Calculated properties

At the PBE+U level, monoclinic NaScZn₄N₄ [P2/m] shows a mean electron effective mass of 0.18 m_e.
At the AM05 level, a (100)-oriented orthorhombic Y₂Ni₂Al surface [Immm] (6.2 Å film) shows a theoretical band gap of 0.0 eV.
At the GGA-PBE level, trigonal MgZn₅O₆ [P31m] shows a lowest optical phonon at the zone centre (negative if imaginary) of 97.25 cm⁻¹.
According to GGA-PBE, a (101̄0)-oriented rhombohedral Ba₃Al₃SiGe₂ surface [R32] (4.4 Å film) has a surface energy of 0.7 J/m2.
According to GGA-PBE, the (010) face of sinoite (disilicon dinitride oxide) (8.3 Å film) has an electron affinity of 3.5 eV.
At the GGA-PBE level, a (100)-oriented tetragonal BaNi₂As₂ surface [I4/mmm] (6.2 Å film) shows a surface energy of 0.7 J/m2.
According to r²SCAN, a neutral Al vacancy in ScAlSb2 [R3m] (28-atom cell, from the pure elements) (remark: doubtful: it includes the strain energy of another functional's geometry) has a formation energy of 3.2 eV.
At the LAK level, a (112̄0)-oriented hexagonal Na₃Cl₂Br surface [P6̄m2] (8.0 Å film) (remark: doubtful: it includes the strain energy of another functional's geometry) shows a surface energy of 0.3 J/m2.